Calculated properties

Ru in No. 194, Nb substituting for Ru at the (10$\bar{1}$2) coherent twin boundary
functional: RPBE on r2SCAN geometries
remark: not checked against measurements
segregation energy E$_{seg}$ at the fault-plane site with the smaller atomic volume, negative if segregation is favourable: 0.103 eV
ΔE$_{seg}$ (most favorable site near the fault, negative = segregation favored): -0.550 eV

Ni in place of one Si atom 0.6 Å below the Ni-terminated δ-Ni2Si(100) surface, axes b < a < c
functional: RPBE on rescaled rev-vdW-DF2 geometries
remark: the same calculation in rev-vdW-DF2 missed its lab check on pure metals
energy of segregation from the corresponding site 3.5 Å deep to this site (negative if favorable): 0.26 eV

Si in No. 227, Sb_Si at the (111) intrinsic stacking fault, in the q = +1 charge state
functional: HSE06 on r2SCAN geometries (VASP)
remark: not checked against measurements; may be wrong, to judge by measurements
segregation energy at the site closest to the fault plane (negative = bound): -0.039 eV

S in place of one Si atom in the top plane of the Si-terminated MnP-type RhSi(011) surface, cell edges b₀ < a₀ < c₀
functional: rev-vdW-DF2
remark: this method missed its lab check on pure metals; reference state: run without spin, though it may be magnetic
energy of segregation from the corresponding site 4.2 Å deep to this site (negative if favorable): -1.32 eV